DFT-HSE06 gives the (001) surface of Ti3Cu2O (P4132) (8.3 Å film) (remark: doubtful: it includes the strain energy of another functional's geometry) a surface energy per unit area of 2.05 J/m².